With r2SCAN with a full core hole, we obtain for an O atom (neighbours Ga at 1.86 Å (which has 4 O), Ga at 1.88 Å (4 O), Ga at 1.96 Å (3 O); 2.9 Å from the defect) at an O vacancy (charge 0; the missing O was bonded to 3 Ga; nearest metals Ga at 1.4 Å, Ga at 1.5 Å, Ga at 2.3 Å, Ga at 2.7 Å and Ga at 3.4 Å) in amorphous In-Ga-O with In:Ga = 1:5 (1 eV line broadening, absolute energy scale set by the measured peak of ZnO) (remark: not checked against measurements; a learned potential made the glass; includes a lasting rearrangement of the glass) a peak cross-section of the O K-edge absorption (1st of 3 peaks) of 1.42 Mb, a peak cross-section of the O K-edge absorption (2nd of 3 peaks) of 1.08 Mb and a peak cross-section of the O K-edge absorption (3rd of 3 peaks) of 0.40 Mb.